We ran HSE06 hybrid DFT on F_i in a-In-Ga-O (In:Ga = 2:1) (at a site where it rests at charge -1 as a fluoride ion, with F bonded to Ga at 1.98 Å, In at 2.30 Å, Fermi level at the conduction band minimum, against ½F2) (remark: a learned potential made the glass; not checked against measurements; one site in one model) and found that its defect formation energy E^f[X^q] for q = -1 is -2.90 eV.

We ran RPBE//rev-vdW-DF2 on Mo(CH2CHCH2)Cp adsorbed on Mo(321) (remark: the same calculation in rev-vdW-DF2 missed its lab check) and found that its formation energy relative to Mo(s), CH4(g) and H2(g) is 8.11 eV.

We ran r2SCAN meta-GGA on a-ZrO2/a-Al2O3 interface with a nearby oxygen vacancy (3.0 Å into the amorphous Al2O3 from interface 1, at a site bonded to 3 Al, Fermi level at the VBM of amorphous ZrO2, against O2 molecules) (remark: one site in one model; not checked against measurements) and found that its E^f (q = +1) is 3.38 eV and its E^f (q = 0) is 6.59 eV.

We ran optB88-vdW//rev-vdW-DF2 on ScBr adsorbed on the Al/Sc termination of Al3Sc(111) (remark: the same calculation in rev-vdW-DF2 missed its lab check) and found that its formation energy relative to Sc(s), HBr(g) and H2(g) is -2.43 eV.

When the CH3CC/Cu(111) adsorption system is calculated with optB88-vdW//rev-vdW-DF2 (remark: the same calculation in rev-vdW-DF2 missed its lab check), the E_form using CH4 gas and H2 gas as references is 4.10 eV.

We ran r²SCAN+rVV10//rev-vdW-DF2 on SiH2I adsorbed on Si-terminated PtSi(011) (axes b < a < c) precovered with 6.3 Cl per nm² (1.58 nm² cell) (remark: the same calculation in rev-vdW-DF2 missed its lab check on clean surfaces) and found that its energy of formation from SiH4(g), HI(g) and H2(g) is -0.94 eV and its weakening of adsorption relative to the clean surface (positive if weaker) is 1.04 eV.

We ran optB88-vdW//rev-vdW-DF2 on N adsorbed on the Al/Ni-terminated (110) surface of NiAl with 10.7 preadsorbed O atoms per nm² (0.94 nm² cell) (remark: the same calculation in rev-vdW-DF2 missed its lab check on clean surfaces; the surface itself rearranges) and found that its E_form using NH3 gas and H2 gas as references is 0.16 eV and its weakening of adsorption relative to the clean surface (positive if weaker) is -0.16 eV.

When ring-C6 adsorbed on Al-terminated Al3Ti(110) (ring-C6: a ring of bare carbon atoms) is calculated with rev-vdW-DF2 (remark: this method missed its lab check; the surface itself rearranges), the E_form using CH4 gas and H2 gas as references is 10.54 eV.

When OH adsorbed on Rh(111) with an Cl precoverage of 7.0 nm⁻² (1.01 nm² cell) is calculated with r²SCAN+rVV10//rev-vdW-DF2 (remark: the same calculation in rev-vdW-DF2 missed its lab check on clean surfaces; the slab's lower magnetic state isn't used), the E_form using H2O gas and H2 gas as references is 0.59 eV and the weakening of adsorption relative to the clean surface (positive if weaker) is 0.77 eV.

We ran RPBE//rev-vdW-DF2 on Ni(EtCp) adsorbed on Ni(111) (remark: the same calculation in rev-vdW-DF2 missed its lab check) and found that its formation energy relative to Ni(s), CH4(g) and H2(g) is 7.96 eV.

We ran RPBE//rev-vdW-DF2 on SiFI adsorbed on Si-terminated C54-TiSi2(111) (remark: the same calculation in rev-vdW-DF2 missed its lab check; some starts fell apart, so it may be short-lived) and found that its formation energy ΔEf with respect to gaseous HF, SiH4, HI and H2 is -1.68 eV.

When Ti(CH3CH(CH3)OH)(CH3CH(CH3)O)2N adsorbed on N/Ti-terminated TiN(100) is calculated with r²SCAN+rVV10//rev-vdW-DF2 (remark: the same calculation in rev-vdW-DF2 missed its lab check), the ΔEf (vs. Ti(s), CH4(g), H2O(g), NH3(g), H2(g)) is 1.10 eV.